Crystal  Symmetry  System  Theory  Result
Al3 N8 P5  Pmm2, No. 25  -  rev-vdW-DF2  density of states within about 0.4 eV of the Fermi energy 0.262 states/eV per atom
Cl1 O1 Pr1  P4/nmm, No. 129  -3% (001) biaxial strain  LDA  magnetization M 0.67 μB/atom